r2SCAN run on Hf2La2O7 pyrochlore finished: volume = 14.1 Å³ per atom
PBE+D3(BJ) run on tetragonal Al6ZnHg (space group No. 123) (remark: doubtful: it includes the strain energy of another functional's geometry) finished: formation energy = 0.09 eV per atom